Calculated properties

1. rhombohedral ordered InP₀.₅As₀.₅ in R3m, (11-20) facet, 6.4-Å-thick slab: HSE06 ionization potential 5.4 eV
2. β-gallium selenide in P6₃/mmc, sheet, 1 monolayer: HSE06@PBE ionization potential 6.3 eV; vs measured: GaSe (phase not stated): ionisation energy 5.4 eV
3. 4H-SiC in P63mc, (10-10) surface, 10.7 Å film, hydrogen-capped: PBE0@PBE ionization potential 6.0 eV
4. trigonal In₂AlNP₂ in P3m1, (11-20) facet, 5.8-Å-thick slab: r2SCAN ionization potential 5.3 eV
5. orthorhombic Sc₂AlN₃ in Cmcm, (001) facet, 4.3-Å-thick slab: LDA ionization potential 3.8 eV
6. HfO2 in P42/nmc, (100) surface, 3.6 Å film: r2SCAN ionization potential 6.5 eV
7. MgO in Fm-3m, (110) surface, 13.5 Å film: LDA ionization potential 4.6 eV; vs measured: MgO (Fm-3m): ionisation energy 9.1 eV (UPS)
8. rhombohedral ordered Ga₀.₄Al₀.₆As₀.₈Sb₀.₂ in R3m, (11-20) facet, 4.1-Å-thick slab: PBE+D4 ionization potential 5.4 eV
9. orthorhombic Al₃As₂Sb in Imm2, (100) facet, 6.2-Å-thick slab: PBEsol+D3(BJ) ionization potential 5.1 eV
10. orthorhombic In₃PAsSb in Imm2, (100) facet, 8.6-Å-thick slab: HSE06 ionization potential 5.0 eV
11. stishovite (silica) in P4₂/mnm, (110) facet, 11.9-Å-thick slab: LDA ionization potential 8.3 eV; vs measured: SiO2 (amorphous): ionisation energy 9.4 eV
12. wurtzite indium nitride, (10-10) facet, 12.3-Å-thick slab: PBE+D3 ionization potential 5.1 eV